Simulation summary

Crystal  Case  Method  Calculated largest eigenvalue gap in the neighborhood of the Fermi level [eV]  Calculated energy of the lowest unoccupied state relative to the highest occupied state [eV]  Cell spin magnetic moment [Bohr magnetons]  Maximum spin magnetic moment on a single atom [Bohr magnetons]
alpha-magnesium sesquicarbide  Re replacing Mg, x_Re = 6.25%  HISS  1.183  1.183  1  0.452